Simulation summary

Crystal & System & Functional & Remark & Result \\
\hline
clean distorted cubic-phase TaN(100) & tetrakis(dimethylamido)hafnium adsorbed on a full inhibitor layer of bis(dimethylamino)dimethylsilane (bound by SiMe2(NMe2)2 → SiC4H12N* + C2H6N*; 1.3 per nm²), less one molecule per cell,, 1.54 nm² cell, gas at 10 Pa & transition-state theory on optB88-vdW//r2SCAN+rVV10 & not checked against measurements; its electronic state is in doubt; the ideal slab's distortion is peculiar to this cell; with estimated vibrations & log10 of the equilibrium fractional coverage by the intact molecule, ignoring reactions (250 °C) 0.0 \\
a-HfO2 with a surface OH coverage of 6.7 per nm² & reaction [CHO2]* + Hf(NMe2)4 → NMe2* + [CHO2]Hf(NMe2)3* (Hf(NMe2)4 = tetrakis(dimethylamido)hafnium) at a full inhibitor layer of HCOOH (bound by HCOOH + OH* → CHO2* + H2O; 6.7 per nm²), less one molecule per cell,, 1.19 nm² cell & ωB97M-V//r2SCAN+rVV10 & not checked against measurements; from a constrained structure, not a true saddle; one patch of a glass that a learned potential made & transition-state energy (relative to the separated reactants) -1.56 eV \\
clean Ru(0001) & tetrakis(dimethylamido)hafnium adsorbed on a full inhibitor layer of CF3C2H4SH (bound by CF3C2H4SH → C3H4SF3* + ½ H2; 5.7 per nm²), less one molecule per cell,, 1.57 nm² cell & r2SCAN+rVV10 & the reference layer relaxed to a lower form & shortest distance from the molecule's H to an inhibitor's F 2.53 Å; height of the precursor's Hf above the undisturbed layer's top heavy atom 2.8 Å; net Bader charge of the adsorbed molecule 0.11 e \\
methylated amorphous SiO2 (a model of SiOCH), with 2.8 Si-CH3 and 1.4 OH per nm² & reaction O-H* + CoCp(CO)2 → O-Co(CO)2* + CpH (CoCp(CO)2 = dicarbonyl(cyclopentadienyl)cobalt) at a full inhibitor layer of acetic acid (bound by AcOH + OH* → C2H3O2* + H2O; 0.7 per nm²), 1.45 nm² cell, gas at 10 Pa & transition-state theory on rev-vdW-DF2//r2SCAN+rVV10 & not checked against measurements; one patch of a glass that a learned potential made; the slab may have a lower form; with estimated vibrations & log10 of the rate constant of the reaction from the adsorbed state in s⁻¹ (250 °C) -9.8 \\
clean Mo(110) & reaction [O]* + Mo(cht)(CO)3 → [O]Mo(cht)(CO)2* + CO (Mo(cht)(CO)3 = tricarbonyl(cycloheptatriene)molybdenum) at a full inhibitor layer of acetic acid (bound by AcOH → C2H3O* + O* + ½ H2; 3.9 per nm²), 1.54 nm² cell & rev-vdW-DF2//r2SCAN+rVV10 & not checked against measurements; from a constrained structure, not a true saddle & transition-state energy (relative to the separated reactants) 0.68 eV; activation barrier (from the adsorbed state) 1.34 eV \\
clean TiN(100) & reaction CCTBA → Co2(CO)5(C6H10)* + CO* (CCTBA = dicobalt hexacarbonyl tert-butylacetylene) at a full inhibitor layer of aniline (bound by aniline → C6H6N* + ½ H2; 4.5 per nm²), less one molecule per cell,, 1.78 nm² cell & r2SCAN+rVV10 & not checked against measurements & transition-state energy (relative to the separated reactants) 0.49 eV; activation barrier (from the adsorbed state) 1.35 eV; shift of the transition-state energy by the inhibitor (inhibited less uninhibited surface, each at its best site) 2.47 eV; reaction energy (from the separated reactants to the adsorbed products) 0.46 eV \\
model native oxide of Mo (amorphous MoO3, 4.1 OH per nm²) bearing O-MoO2Br* from O-H* + MoO2Br2 → O-MoO2Br* + HBr & H2 adsorbed, 1.46 nm² cell & r2SCAN+rVV10 & one patch of a glass that a learned potential made; the precursor's own reaction is doubtful & shortest distance from the molecule's H to the surface's O 2.71 Å; net Bader charge of the adsorbed molecule 0.01 e \\
clean Cu(111) & reaction Si2Cl6 → Si2Cl5* + Cl* at a full inhibitor layer of aniline (bound by aniline → C6H6N* + ½ H2; 5.4 per nm²), less one molecule per cell,, 1.48 nm² cell & optB88-vdW//r2SCAN+rVV10 & not checked against measurements; an unconfirmed saddle; the inhibitors move aside, over an unknown barrier & transition-state energy (relative to the separated reactants) 1.82 eV; activation barrier (from the adsorbed state) 2.34 eV; shift of the transition-state energy by the inhibitor (inhibited less uninhibited surface, each at its best site) 1.69 eV \\